Computed values

Task: estimate the r2SCAN ΔSCF on r2SCAN+rVV10 geometries result for a surface Hf atom (bonded to 6 O, and to O of the adsorbate; 1.3 Å below the adsorbate-free surface's top heavy atom; one of 2 alike) beside reacted acetylacetone (enol) (split into C5H7O2 (on Hf) and H (on O)) on bare m-HfO$_2$(-111) surface (at a coverage of 0.76/nm²) (remark: its lab check passed, but had no case like this; its calibration, in a metal, may not carry over; other products may be lower; less sure for a transition metal in a compound).
Answer: core-level Hf 4f7/2 binding energy (from the vacuum level of the adsorbate-free surface, calibrated to one measured line) 21.66 eV